- CoAu4Mg3 in I4/mmm: LDA (VWN) average DOS within approximately ±0.2 eV of the Fermi level 0.691 states/eV per atom, spin polarisation in the vicinity of the Fermi level -56.47 %, largest single-site spin moment (m_max) 1.541 μB
- CuSc2 in I4/mmm, tetragonal: DFT (LDA) average DOS within approximately ±0.2 eV of the Fermi level 1.510 states/eV per atom, mean Fermi speed 1.918 10⁵ m/s
- Ag in Im-3m, +1.2% uniaxial strain along [001]: HSE12s average DOS within approximately ±0.2 eV of the Fermi level 0.243 states/eV per atom, mean Fermi speed 16.06 10⁵ m/s
- Ir8Fe in I4/mmm, tetragonal: DFT (LDA) average DOS within approximately ±0.2 eV of the Fermi level 0.967 states/eV per atom, spin polarisation in the vicinity of the Fermi level 8.14 %, largest single-site spin moment (m_max) 2.147 μB
- SnNi6Mn in P4/mmm, tetragonal: DFT (PBEsol) average DOS within approximately ±0.2 eV of the Fermi level 0.980 states/eV per atom, spin polarisation in the vicinity of the Fermi level -9.67 %, largest single-site spin moment (m_max) 3.080 μB
- ZrCo2Sb in P63/mmc: hybrid DFT (HSE06) average DOS within approximately ±0.2 eV of the Fermi level 0.451 states/eV per atom
- K2NiCl4 in I4/mmm: MS0 (remark: doubtful: the run may have ended in a false, metastable or unconverged electronic or spin state) average DOS within approximately ±0.2 eV of the Fermi level 0.122 states/eV per atom, spin polarisation in the vicinity of the Fermi level 19.71 %, largest single-site spin moment (m_max) 0.424 μB
- PbCu6 in R-3m, rhombohedral: DFT (r2SCAN) average DOS within approximately ±0.2 eV of the Fermi level 0.292 states/eV per atom
- Pd5ZnBi in P4/mmm, +3% biaxial strain in the (001) plane: MS0 (remark: doubtful) average DOS within approximately ±0.2 eV of the Fermi level 0.683 states/eV per atom
- Ag4Au5Pd in Cmmm, orthorhombic: hybrid DFT (HSE06) average DOS within approximately ±0.2 eV of the Fermi level 0.216 states/eV per atom
- AlNi8 in I4/mmm, tetragonal: WC average DOS within approximately ±0.2 eV of the Fermi level 1.327 states/eV per atom, spin polarisation in the vicinity of the Fermi level -55.02 %, largest single-site spin moment (m_max) 0.421 μB
- Pt5Ag in P-62m: DFT (LDA) average DOS within approximately ±0.2 eV of the Fermi level 1.595 states/eV per atom
- SnCd3Se2Te2 in R3m, rhombohedral: DFT (PBEsol) average DOS within approximately ±0.2 eV of the Fermi level 0.170 states/eV per atom
- MgRhNiIn in F-43m: DFT (r2SCAN) average DOS within approximately ±0.2 eV of the Fermi level 0.533 states/eV per atom, mean Fermi speed 4.591 10⁵ m/s
- Pd6SbTe2 in I4mm, tetragonal, at 10 GPa: r2SCAN+rVV10 average DOS within approximately ±0.2 eV of the Fermi level 0.532 states/eV per atom
- Y2BiS2 in I4/mmm: DFT (PBEsol) average DOS within approximately ±0.2 eV of the Fermi level 0.447 states/eV per atom